Calculated properties

With rev-vdW-DF2, we obtain for TaPt<sub>2</sub>S<sub>2</sub>Se<sub>4</sub> in P3m1, #156 a formation energy of -0.55 eV/atom.
Calculations on LuScSb in I4/mmm, #139 with DFT-PBEsol yield a formation energy of -0.80 eV/atom.
Calculations on Cu<sub>2</sub>GeTe<sub>3</sub> in Fdd2, #43 with DFT-r2SCAN yield a formation energy of -0.12 eV/atom. As measured, Cu2GeTe3 (phase not stated) has a formation enthalpy of -92 kJ/mol (298 K, EMF).
With OFR2, we obtain for PtIr3Al4 in Im-3m a formation energy of -0.91 eV/atom.
Calculations on SrAg2Se2 in C2/c with DFT-r2SCAN (remark: doubtful: it includes the strain energy of another functional's geometry) yield a formation energy of -0.96 eV/atom.
Calculations on CoPt7 in Fm-3m with SevenNet-0 (machine-learned potential) yield a formation energy of -0.02 eV/atom.
With DFT (LDA), we obtain for Ta<sub>2</sub>NbB<sub>4</sub> in Immm, #71 (remark: doubtful: it includes the strain energy of another functional's geometry) a formation energy of -0.89 eV/atom.
With rev-vdW-DF2, we obtain for HfSTe in R-3m, #166 a formation energy of -1.26 eV/atom.